DFT results

Pb4S3Te [C2/m], (100) surface, 21.3 Å film by HSE06@PBE → CBM depth below vacuum 4.27 eV
Ga$_{2}$Al$_{3}$P$_{3}$As$_{2}$ (11-20) [R3m], 7.9 Å film by PBE → CBM depth below vacuum 4.17 eV
Ga$_{3}$Te$_{2}$Se, 2D sheet by PBEsol (remark: doubtful) → CBM depth below vacuum 3.48 eV
3C-AlN (110), 6.2 Å film by PBE+D3 → CBM depth below vacuum 3.15 eV; vs lab value: AlN (P63mc): electron affinity = 1.9 eV